First-principles data

Compound	Symmetry	Method	Result
YScAl$_{2}$O$_{6}$	R32, No. 155	MACE-MPA-0 (machine-learned potential)	maximum zone-centre phonon frequency ω$_{max}$ of the modelled cell 748.9 cm^-1
RuPtAl2	Fm-3m	rev-vdW-DF2	D(E) averaged from about 0.4 eV below to about 0.4 eV above E$_{F}$ 0.362 states/eV per atom